Calculated properties

* LaAcMgO4 in Cmcm: r2SCAN E(VB) − E(VB−1) 0.13 eV
* ordered Rb0.5Li0.5CuCl2 in I222: r²SCAN+rVV10 E(VB) − E(VB−1) 0.91 eV